Computed values

1. C9H10CuN6O [P-1]: r²SCAN+rVV10 site moments (Cu) 0.61 μB, site moments (O) 0.07 μB
2. K2CoF6 [Fm-3m]: r²SCAN+U site moments (Co) 0.91 μB